When a (101) slab of Cu$_{2}$HfSn$_{4}$Ti (space group P4mm) (terminated by a half layer of Sn, with Sn beneath and, on the other side, terminated by a half layer of Sn, with CuSn beneath) is calculated with r2SCAN, the avg. surface energy γ$_{s}$ is 1.17 J/m² and the mean tensile surface stress τ (in-plane average) is 2.2 N/m. We ran r2SCAN on a (001) slab of beta-As$_{3}$V$_{4}$ (As-terminated, with V and As beneath and, on the other side, V-terminated, with As beneath) and found that its avg. surface energy γ$_{s}$ is 1.44 J/m² and its mean tensile surface stress τ (in-plane average) is 0.5 N/m. We ran r2SCAN on a (10$\bar{1}$0) slab of C40 Si$_{2}$Ta (space group P6$_{4}$22) (Ta-terminated, with 2 Si beneath and, on the other side, terminated by 2 Si, with Si beneath) and found that its avg. surface energy γ$_{s}$ is 2.42 J/m² and its mean tensile surface stress τ (in-plane average) is 1.2 N/m. When the (010) surface of C16H12CdN10S2 (space group P-1) (ending in N over C and S and, on the other side, ending in H over H and C) is calculated with r2SCAN+rVV10, the avg. surface energy γ$_{s}$ is 0.19 J/m², the position of filled surface states above the valence band edge is 0.31 eV, the surface LUMO depth below the bulk conduction band minimum is 0.22 eV and the mean tensile surface stress τ (in-plane average) is 0.1 N/m. When the (0001) surface of PtAuIn2 (space group P-3m1) (ending in In over Pt and, on the other side, ending in Au over In) is calculated with r2SCAN, the avg. surface energy γ$_{s}$ is 1.18 J/m² and the mean tensile surface stress τ (in-plane average) is 0.6 N/m. When a (01$\bar{1}$2) slab of PdPt$_{2}$Sc$_{4}$ (space group R$\bar{3}$m) (Pd-terminated, with 2 Sc beneath and, on the other side, terminated by 2 Sc, with 2 Pt beneath) is calculated with r2SCAN, the avg. surface energy γ$_{s}$ is 1.31 J/m² and the mean tensile surface stress τ (in-plane average) is 2.1 N/m. When a (110) slab of cubic Laves phase Cr$_{2}$Ta (Cr-terminated, with TaCr beneath and, on the other side, TaCr-terminated, with Cr beneath) is calculated with r2SCAN, the avg. surface energy γ$_{s}$ is 3.54 J/m² and the mean tensile surface stress τ (in-plane average) is 3.4 N/m. When a (001) slab of GeRh$_{2}$SiY (space group I4mm) (Y-terminated, with Si beneath and, on the other side, Ge-terminated, with 2 Rh beneath) is calculated with r2SCAN, the avg. surface energy γ$_{s}$ is 1.43 J/m² and the mean tensile surface stress τ (in-plane average) is 0.2 N/m. We ran r2SCAN on a (001) slab of AlFe$_{5}$Ti$_{4}$ (space group P4/mmm) (Al-terminated, with Fe beneath and, on the other side, Fe-terminated, with Ti beneath) and found that its avg. surface energy γ$_{s}$ is 2.87 J/m² and its mean tensile surface stress τ (in-plane average) is 0.6 N/m. When the (011) surface of VW2Al (space group Ama2) (ending in VWAl over W and, on the other side, ending in V over W2Al) is calculated with r2SCAN, the avg. surface energy γ$_{s}$ is 2.97 J/m² and the mean tensile surface stress τ (in-plane average) is 1.5 N/m. We ran r2SCAN on a (001) slab of GeNTi$_{3}$ (space group Cmcm) (TiGe-terminated, with Ti beneath and, on the other side, Ti-terminated, with N beneath) and found that its avg. surface energy γ$_{s}$ is 2.32 J/m² and its mean tensile surface stress τ (in-plane average) is 3.4 N/m. When a (0001) slab of Rh$_{3}$Y$_{7}$ (space group P6$_{3}$mc) (terminated by 3 Y, with 3 Y and 3 Rh beneath and, on the other side, Y-terminated, with 3 Rh beneath) is calculated with r2SCAN, the avg. surface energy γ$_{s}$ is 1.07 J/m² and the mean tensile surface stress τ (in-plane average) is 0.3 N/m. We ran r2SCAN on a (100) slab of A15 CoV$_{3}$ (V-terminated, with V$_{2}$Co beneath and, on the other side, V$_{2}$Co-terminated, with V beneath) and found that its avg. surface energy γ$_{s}$ is 3.20 J/m² and its mean tensile surface stress τ (in-plane average) is 3.1 N/m. When the (01-15) surface of BaNi4O8 (space group R-3m) (ending in 2 O over 2 Ni and, on the other side, ending in 2 O over BaNi2) is calculated with r2SCAN, the avg. surface energy γ$_{s}$ is 0.73 J/m² and the mean tensile surface stress τ (in-plane average) is 1.4 N/m. When a (001) slab of C$_{4}$H$_{16}$Ga$_{2}$MnN$_{4}$S$_{4}$ (space group C2/c) (terminated by a half layer of S, with 2 H beneath) is calculated with r2SCAN+rVV10, the avg. surface energy γ$_{s}$ is 0.52 J/m², the position of filled surface states above the valence band edge is 0.11 eV and the mean tensile surface stress τ (in-plane average) is 0.0 N/m. When a (101) slab of CaF$_{8}$LiU (space group I$\bar{4}$) (F-terminated, with Li beneath and, on the other side, F-terminated, with F and F beneath) is calculated with r2SCAN+U, the avg. surface energy γ$_{s}$ is 0.35 J/m² and the mean tensile surface stress τ (in-plane average) is -0.3 N/m. When the (10-11) surface of BaLaPt2Zn2 (space group P-3m1) (ending in Ba over Zn and, on the other side, ending in Zn over Pt) is calculated with r2SCAN, the avg. surface energy γ$_{s}$ is 0.94 J/m² and the mean tensile surface stress τ (in-plane average) is 0.7 N/m. When a (11$\bar{2}$1) slab of NiPdSi (space group P$\bar{6}$2m) (NiSi-terminated, with Pd beneath and, on the other side, terminated by 2 Si, with 2 Pd beneath) is calculated with r2SCAN, the avg. surface energy γ$_{s}$ is 1.72 J/m² and the mean tensile surface stress τ (in-plane average) is 2.5 N/m. When the (11-20) surface of Co4GaGe3 (space group R3) (ending in Ge over CoGa and, on the other side, ending in Ge over CoGe) is calculated with r2SCAN, the avg. surface energy γ$_{s}$ is 1.40 J/m² and the mean tensile surface stress τ (in-plane average) is 3.6 N/m. When a (0001) slab of RuSiZr (space group P$\bar{6}$2m) (Zr$_{3}$Si-terminated, with Ru$_{3}$Si$_{2}$ beneath and, on the other side, Ru$_{3}$Si$_{2}$-terminated, with Zr$_{3}$Si beneath) is calculated with r2SCAN, the avg. surface energy γ$_{s}$ is 2.66 J/m² and the mean tensile surface stress τ (in-plane average) is 1.7 N/m. We ran r2SCAN on a (0001) slab of Fe$_{3}$Ge$_{2}$ (space group R$\bar{3}$m) (terminated by 2 Ge, with 3 Fe beneath and, on the other side, terminated by 3 Fe, with Ge beneath) and found that its avg. surface energy γ$_{s}$ is 1.40 J/m² and its mean tensile surface stress τ (in-plane average) is 1.7 N/m. When the (100) surface of MoZn6 (space group Fm-3m) (ending in 4 Zn over MoZn2 and, on the other side, ending in MoZn2 over 4 Zn) is calculated with r2SCAN, the avg. surface energy γ$_{s}$ is 1.60 J/m² and the mean tensile surface stress τ (in-plane average) is 0.9 N/m. We ran r2SCAN+rVV10 on a (110) slab of Ag$_{2}$MgSnTe$_{4}$ (space group I$\bar{4}$) (AgSnTe$_{2}$-terminated, with AgMgTe$_{2}$ beneath and, on the other side, AgMgTe$_{2}$-terminated, with AgSnTe$_{2}$ beneath) and found that its avg. surface energy γ$_{s}$ is 0.47 J/m² and its mean tensile surface stress τ (in-plane average) is 0.5 N/m. We ran r2SCAN on a (0001) slab of Ca$_{2}$Ir$_{3}$Mn (space group R$\bar{3}$m) (Mn-terminated, with Ca beneath and, on the other side, Ca-terminated, with 3 Ir beneath) and found that its avg. surface energy γ$_{s}$ is 1.39 J/m² and its mean tensile surface stress τ (in-plane average) is 2.8 N/m. When a (001) slab of Si$_{4}$W$_{3}$ (space group I4/mmm) (Si-terminated, with W beneath) is calculated with r2SCAN, the avg. surface energy γ$_{s}$ is 2.61 J/m² and the mean tensile surface stress τ (in-plane average) is -0.1 N/m. We ran r2SCAN on the (0001) surface of Sr6Pd2Au (space group P-31m) (ending in 3 Sr over 2 Pd and, on the other side, ending in Au over 3 Sr) and found that its avg. surface energy γ$_{s}$ is 0.47 J/m² and its mean tensile surface stress τ (in-plane average) is -0.2 N/m. We ran r2SCAN on a (10$\bar{1}$0) slab of B$_{4}$Co$_{11}$Tb$_{3}$ (space group P6/mmm) (Tb$_{3}$Co$_{3}$-terminated, with CoB$_{2}$ beneath and, on the other side, CoB$_{2}$-terminated, with 6 Co beneath) and found that its avg. surface energy γ$_{s}$ is 2.30 J/m² and its mean tensile surface stress τ (in-plane average) is 1.8 N/m. We ran r2SCAN+rVV10 on a (011) slab of As$_{2}$Ba$_{6}$NP (space group P2$_{1}$/c) (terminated by a half layer of Ba, with BaAs beneath and, on the other side, terminated by a half layer of Ba, with Ba beneath) and found that its avg. surface energy γ$_{s}$ is 0.72 J/m² and its mean tensile surface stress τ (in-plane average) is 0.5 N/m. When the (111) surface of C8H4N4O2Pb (space group C2221) (ending in H over N and, on the other side, ending in H over 2 N) is calculated with r2SCAN+rVV10, the avg. surface energy γ$_{s}$ is 0.28 J/m², the position of filled surface states above the valence band edge is 0.43 eV and the mean tensile surface stress τ (in-plane average) is 0.1 N/m. We ran r2SCAN on a (10$\bar{1}$1) slab of In$_{2}$Pd$_{4}$SrY (space group P$\bar{6}$m2) (Sr-terminated, with Pd beneath and, on the other side, In-terminated, with Y beneath) and found that its avg. surface energy γ$_{s}$ is 1.14 J/m² and its mean tensile surface stress τ (in-plane average) is 0.9 N/m. When a (001) slab of CuNi$_{3}$ (space group C2/m) (Ni-terminated, with Ni and Ni beneath and, on the other side, Cu-terminated, with Ni beneath) is calculated with r2SCAN, the avg. surface energy γ$_{s}$ is 2.27 J/m² and the mean tensile surface stress τ (in-plane average) is 1.7 N/m. We ran r2SCAN on the (111) surface of C15 ZrCo2 (space group Fd-3m) (ending in Zr over Co and, on the other side, ending in 3 Co over Zr) and found that its avg. surface energy γ$_{s}$ is 2.50 J/m² and its mean tensile surface stress τ (in-plane average) is 1.5 N/m.